Simulation summary

cation–anion codoped Pca2₁ ZrO₂ (Ta on 3.12% of cation sites, N on 1.56% of anion sites), zero stress, one Zr₃₁TaO₆₃N SQS supercell, coherent switching path through the t-phase by DFT (LDA) (remark: not checked against measurements) => polarization switching barrier 40.0 meV per formula unit, ΔE(reversed − initial), same dopant site occupancy 0.1 meV per formula unit, c-axis spontaneous polarization, half the polarization change on switching 56.4 μC/cm²
one Pd atom on free-standing graphene with a single C vacancy under 4% biaxial tensile strain by HSE06+rVV10 on r²SCAN+rVV10 geometries (remark: not checked against measurements; the saddle is unconfirmed; leaving the opening costs more) => penetration barrier through the sheet from the landing site 1.82 eV
non-crystalline Si₃N₄ with 4.3 surface NH₂ and 4.3 surface NH per square nanometer, tetrakis(dimethylamido)hafnium adsorbed on a full inhibitor layer of butanoic acid (bound by nPrCOOH + NH2* → C4H7O2* + NH3; 4.3 per nm²), A = 1.16 nm² per cell by transition-state theory on optB88-vdW//r²SCAN+rVV10 (remark: not checked against measurements; one patch of a glass that a learned potential made; the slab has a lower form; with estimated vibrations) => 150 °C rate constant for desorption as the intact molecule, as log10(k/s⁻¹) 8.2, 250 °C rate constant for desorption as the intact molecule, as log10(k/s⁻¹) 10.3, 350 °C rate constant for desorption as the intact molecule, as log10(k/s⁻¹) 11.7
amorphous In-Ga oxide (In:Ga = 1:5), Ga atom (neighbours O at 1.84, 1.90, 1.91 and 2.18 Å; nearest metal Ga at 2.69 Å; 1.83 Å from the defect) with the most spin in its sphere at an O vacancy (charge +1; the missing O was bonded to 3 Ga; nearest metals Ga at 1.2 Å, Ga at 1.8 Å, Ga at 3.3 Å, Ga at 3.6 Å and Ga at 3.6 Å) by HSE06 on r²SCAN geometries (remark: not checked against measurements; a learned potential made the glass; this method's Ga and In couplings were 30 to 70% too small in two measured radicals; the isotropic part lacks core polarization; this form is never the stable one in HSE06) => isotropic hyperfine parameter for ⁶⁹Ga 1686 MHz, ⁶⁹Ga principal hyperfine coupling (smallest in magnitude) 1637 MHz, intermediate-magnitude ⁶⁹Ga A-tensor principal component 1641 MHz, largest-magnitude principal component of the gallium-69 hyperfine interaction 1779 MHz
a Si dangling bond (backed by two Si and one O) near the interface of HfO2 on Si(001), 0.6 Å into the Si from interface 2, the lower (001) face of Si against HfO2, total charge +1, reaction: Si-H → bare Si + H in a nearby bond by DFT-HSE06 (remark: one path at one site in one model; this method missed its lab check) => energy of the transition state relative to the neutral passivated site alone and a hole at the valence edge of Si 2.25 eV, energy of the final state relative to the neutral passivated site alone and a hole at the valence edge of Si 1.67 eV
single B dopant replacing a host atom 4.4 Å under the W(110) surface, B does not stay on-site when relaxed by r²SCAN+rVV10 on rescaled rev-vdW-DF2 geometries (remark: the same calculation in rev-vdW-DF2 missed its lab check on pure metals) => ΔE for host + BH₃(g) → host with B in place of one W + 3/2 H₂(g) + W(s) 1.85 eV
HfF(OH)₃(H₂O)₃ + HF = HfF₂(OH)₂(H₂O)₂ + 2 H₂O (aqueous) by ωB97M-V/SMD//B3LYP-D4 with 12 explicit outer waters (remark: not checked against measurements, and ωB97M-V/SMD's mean absolute error on binding constants is 1.8 log units) => log K_eq at 25 °C 6.7, ΔG°_rxn(25 °C) -38.0 kJ mol⁻¹
amorphous Ga2O3, O atom (bonded to 3 Ga at 1.83 to 1.97 Å), defect-free, quenched sample 1 by r²SCAN with semicore states (remark: such values missed their lab check; a learned potential made the glass) => ¹⁷O quadrupolar coupling constant C_Q 5.46 MHz